An In atom (bonded to 5 O; 3.30 Å from the defect) at interstitial H (charge -1; as a hydroxyl; nearest metals Zn at 2.5 Å, In at 2.7 Å, In at 2.7 Å, Zn at 3.1 Å and In at 3.3 Å) in a-InGaZnO₄ (low density, 5.24 g/cc) was studied in DFT (r2SCAN) (remark: such values missed their lab check, which had only other elements; a learned potential made the glass; it may ionize in a larger cell; metals trap two of the electrons, and in HSE06 such forms are almost never as stable as charge +1; includes a lasting rearrangement of the glass), where its ¹¹⁵In NQCC (C_Q) equals 285 MHz and its EFG asymmetry parameter η equals 0.18.